Computed values

AlB2-type tantalum diboride by GGA-PBEsol => a-axis lattice constant 3.085 angstrom, lattice parameter c 3.286 angstrom, density 12.42 g/cc, mean distance to the closest neighbouring atom 1.995 angstrom, shortest B–neighbor distance in the first coordination shell 1.781 angstrom, d_max from B to its first coordination shell 1.781 angstrom; vs expt.: a = 3.098, c = 3.241 Å (AlB2 type), density = 12.54 g/cm³